DFT results

CH3OH adsorbed on Mo(321) precovered with 1.2 C6H6 per nm², 1.67 nm² cell by optB88-vdW//rev-vdW-DF2 (remark: the same calculation in rev-vdW-DF2 missed its lab check on clean surfaces) → adsorption energy E_ads (negative = bound) -1.02 eV
IrCl(CO)3* on Al-precovered Ir(111), 11.6 Al nm⁻², surface cell area 1.03 nm² by RPBE//rev-vdW-DF2 (remark: the same calculation in rev-vdW-DF2 missed its lab check on clean surfaces; the surface itself rearranges; an adsorbed state may be short-lived; it may split as it lands; the search may have missed a lower arrangement of the layer) → adsorption energy E_ads (negative = bound) -0.93 eV, change in adsorbate binding energy from the clean surface (positive = weakened, negative = strengthened) 0.63 eV